Task: estimate the r2SCAN+rVV10 result for Ag_5 on graphene (no reaction with the surface) (remark: this method missed its lab check; the program warned about an electronic state).
Answer: energy of the heaped or upright form less the flat-lying form 0.06 eV

Q: What does GGA-PBEsol give for a 3-atom Ag cluster on bare GaAs(110) (unreacted with the surface) (remark: the same calculation in r2SCAN+rVV10 missed its lab check)?
A: The energy of the heaped or upright form less the flat-lying form is 1.27 eV.